Calculated properties

| Formula | Symmetry | Method | Result |
|---|---|---|---|
| Nb6Bi | P4/nmm | PBEsol | logarithmic mean energy of the phonons that couple, with spin-orbit coupling 13.1 meV; London penetration depth without defects, with spin-orbit coupling 55 nm; coherence length without defects, with spin-orbit coupling 26 nm; spread of the superconducting gap over the Fermi surface, with spin-orbit coupling 28 %; product of λ and the phonons' mean square energy, with spin-orbit coupling 287 meV² |
| Pd3Bi5Te | P3m1 | PBEsol | logarithmic mean energy of the phonons that couple, with spin-orbit coupling 8.5 meV; London penetration depth without defects, with spin-orbit coupling 50 nm; coherence length without defects, with spin-orbit coupling 1954 nm; product of λ and the phonons' mean square energy, with spin-orbit coupling 45 meV² |